Calculated properties

## orthorhombic ordered Ta0.5Nb0.5As0.5P0.5 [No. 44], neutral As-on-Ta antisite (As_Ta), 36-atom host supercell, chemical potentials taken from the elemental phases
DFT-PBEsol results
defect formation energy: 3.70 eV

## rhombohedral BBe2F2KO3 [No. 155], neutral K vacancy (V_K), 36-atom host supercell, chemical potentials taken from the elemental phases
DFT-PBE results
defect formation energy: 6.21 eV

## rhombohedral trinickel tellurate [No. 146], neutral Ni vacancy (V_Ni) (site 2 of 3), 40-atom host supercell, chemical potentials taken from the elemental phases
DFT-PBEsol results
defect formation energy: 1.38 eV

## 1T-titanium(IV) selenide [No. 164], neutral Se vacancy (V_Se), 27-atom supercell, Se-rich conditions
vdW-DF-cx results
defect formation energy: 2.61 eV

## rhombohedral O9Sc4Y2 [No. 146], neutral Sc vacancy (V_Sc) (5-fold site), 60-atom host supercell, chemical potentials taken from the elemental phases
DFT-PBEsol results
defect formation energy: 11.37 eV

## ScGeSbTe4 [R3m], neutral Sc-on-Sb antisite, 28-atom cell, from the pure elements
r2SCAN+rVV10 results
defect formation energy: -3.18 eV

## monoclinic N6Nb3Ta2Zr [No. 8], neutral N vacancy (V_N) (next to 3 Nb and 3 Ta), 36-atom host supercell, chemical potentials taken from the elemental phases
AM05 results
remark: doubtful: it includes the strain energy of another functional's geometry
defect formation energy: 3.16 eV

## trigonal MoSe2Te2Ti [No. 156], neutral Te-on-Ti antisite (Te_Ti), 24-atom host supercell, chemical potentials taken from the elemental phases
PET-OMat-S (machine-learned potential) results
remark: doubtful: it includes the strain energy of another functional's geometry
defect formation energy: 3.56 eV

## rhombohedral bismuth iron oxide, neutral Fe-on-Bi antisite (Fe_Bi), 30-atom host supercell, chemical potentials taken from the elemental phases
DFT-PBE results
defect formation energy: 1.05 eV

## LuTiSi [P4/nmm], neutral Ti vacancy, 24-atom cell, from the pure elements
DFT-PBE results
defect formation energy: 2.58 eV

## C15 Bi2K, neutral K vacancy (V_K), 24-atom supercell, Bi-rich conditions
DFT (r2SCAN) results
remark: doubtful: the k-mesh, or the interpolation on it, may be too coarse
defect formation energy: 0.73 eV

## InGaAl2O6 [R3], neutral In vacancy, 40-atom cell, from the pure elements
PET-OMat-S (machine-learned potential) results
defect formation energy: 7.30 eV

## rhombohedral InO3Sc [No. 161], neutral Cu in an interstitial position (Cu_i), 40-atom host supercell, chemical potentials taken from the elemental phases
DFT-PBEsol results
defect formation energy: 3.76 eV

## stishovite (SiO2) [P42/mnm], neutral Si vacancy, 24-atom cell, O-rich
MACE-MPA-0 (machine-learned potential) results
defect formation energy: 5.13 eV

## α-Al2O3 [R-3c], neutral O vacancy, 40-atom cell, O-rich
DFT-PBE results
defect formation energy: 6.70 eV

## NbMoSe2S2 [P3m1], neutral S vacancy (next to 3 Nb), 24-atom cell, from the pure elements
DFT-PBE results
remark: doubtful: it includes the strain energy of another functional's geometry
defect formation energy: 2.50 eV

## monoclinic ordered In0.4Ga0.6Sb [No. 5], neutral In vacancy (V_In), 30-atom host supercell, chemical potentials taken from the elemental phases
r2SCAN+D3(BJ)-ATM results
remark: doubtful: it includes the strain energy of another functional's geometry
defect formation energy: 2.83 eV

## trigonal ordered Cd0.5Zn0.5O [No. 156], neutral F in an interstitial position (F_i), 36-atom host supercell, chemical potentials taken from the elemental phases
SevenNet-l3i5 (machine-learned potential) results
defect formation energy: -1.39 eV

## tetragonal C3Ta2Ti [No. 139], neutral Ta vacancy (V_Ta), 30-atom host supercell, chemical potentials taken from the elemental phases
DFT-PBEsol results
defect formation energy: 5.67 eV

## Nb2C [Pnma], neutral Nb interstitial, 24-atom cell, C-rich
WC results
remark: doubtful: it includes the strain energy of another functional's geometry
defect formation energy: 7.24 eV

## monoclinic lanthanum orthotantalate [No. 15], neutral La vacancy (V_La), 24-atom host supercell, chemical potentials taken from the elemental phases
vdW-DF-C09 results
remark: doubtful: it includes the strain energy of another functional's geometry
defect formation energy: 14.76 eV

## KFe2As2 [I4/mmm], neutral K vacancy, 25-atom cell, from the pure elements
DFT-PBEsol results
defect formation energy: 1.58 eV

## trigonal ordered In0.5Ga0.5As0.5Sb0.5 [No. 156], neutral As vacancy (V_As) (next to 1 Ga and 3 In), 32-atom host supercell, chemical potentials taken from the elemental phases
DFT-PBEsol results
remark: doubtful: it includes the strain energy of another functional's geometry
defect formation energy: 2.55 eV

## trigonal H6KLaZn [No. 156], neutral La vacancy (V_La), 54-atom host supercell, chemical potentials taken from the elemental phases
DFT-PBEsol results
defect formation energy: 6.03 eV

## orthorhombic bismuth oxysulphide [No. 69], neutral Bi vacancy (V_Bi), 25-atom host supercell, chemical potentials taken from the elemental phases
optB88-vdW results
remark: doubtful: it includes the strain energy of another functional's geometry
defect formation energy: 5.06 eV

## tetragonal bismuth(III) oxybromide [No. 129], neutral Br vacancy (V_Br), 24-atom host supercell, chemical potentials taken from the elemental phases
r2SCAN+D4 results
remark: doubtful: it includes the strain energy of another functional's geometry
defect formation energy: 3.42 eV

## niobium indium carbide MAX phase, neutral In vacancy (V_In), 32-atom host supercell, chemical potentials taken from the elemental phases
MACE-MPA-0 (machine-learned potential) results
defect formation energy: 1.84 eV

## AlInN2 [R-3m], neutral In-on-Al antisite, 28-atom cell, from the pure elements
DFT-PBE results
remark: doubtful: it includes the strain energy of another functional's geometry
defect formation energy: 3.67 eV

## orthorhombic ordered YNi4Ga0.5Al0.5 [No. 65], neutral Al-on-Y antisite (Al_Y), 36-atom host supercell, chemical potentials taken from the elemental phases
SevenNet-0 (machine-learned potential) results
defect formation energy: 1.52 eV

## trigonal S2Se2SnTi [No. 156], neutral Se vacancy (V_Se) (next to 3 Ti), 24-atom host supercell, chemical potentials taken from the elemental phases
rev-vdW-DF2 results
defect formation energy: 2.14 eV

## NaCl-type rubidium bromide, neutral Rb vacancy (V_Rb), 32-atom supercell, Br-rich conditions
DFT-PBE results
remark: doubtful: it includes the strain energy of another functional's geometry
defect formation energy: 1.05 eV

## trigonal Ge3PbSi2 [No. 156], neutral Ge interstitial (Ge_i), 24-atom host supercell, chemical potentials taken from the elemental phases
PET-OMAD-S (machine-learned potential) results
defect formation energy: 0.84 eV